First-principles data

Compound & System & Functional & Remark & Result \\
\hline
thermal ALD cycle MoO$_2$Br$_2$ / purge / Zn(C$_2$H$_5$)$_2$ / purge for Mo on Mo(110) & doses: 10 Pa for 2 s then 100 Pa for 10 s, with 5 s purges & a mean-field microkinetic model on RPBE//rev-vdW-DF2 (worse than guessing on published processes) & this model missed its lab check; saturation is unsure, as dense layers rebuild the surface; no growth of Mo, with solid Mo2C favoured; that may be false, as this functional puts deposition too far uphill & net Mo gain per ALD cycle at a substrate temperature of 100 °C 0.00 atoms/nm² \\
Mo(N(CH$_3$)$_2$)4/SiH$_4$/H$_2$ thermal ALD of Mo$_3$Si on Si-terminated Mo$_3$Si(110) & doses: 10 Pa for 2 s then 100 Pa for 10 s then 100 Pa for 10 s, with 5 s purges & a mean-field microkinetic model on r²SCAN+rVV10//rev-vdW-DF2 (worse than guessing on published processes) & this model missed its lab check; growth from the precursor alone may be false; the model has no sink for the precursor's carbon, so any that stays limits growth; saturation is unsure, as dense layers rebuild the surface; self-limited growth, off the film's composition, with solid Si3N4 favoured; the precursor alone deposits more if its residues can form a compound & net Mo gain per ALD cycle at a substrate temperature of 200 °C 24 atoms/nm²; net Si gain per ALD cycle at a substrate temperature of 200 °C 49 atoms/nm² \\
thermal ALD of MoSi$_2$ on Si-terminated tetragonal MoSi$_2$(112) using MoCl$_5$ and then SiH$_3$N(CH$_3$)$_2$ & doses: 10 Pa for 2 s then 100 Pa for 10 s, with 5 s purges & a mean-field microkinetic model on optB88-vdW//rev-vdW-DF2 (worse than guessing on published processes) & this model missed its lab check; some by-products' volatility is assumed; saturation is unsure, as dense layers rebuild the surface; no growth of MoSi2, with solid MoCl2 favoured; that may be false, as this functional puts deposition too far uphill; not yet steady & net Mo gain per ALD cycle at a substrate temperature of 100 °C 0.00 atoms/nm²; net Si gain per ALD cycle at a substrate temperature of 100 °C -0.012 atoms/nm² \\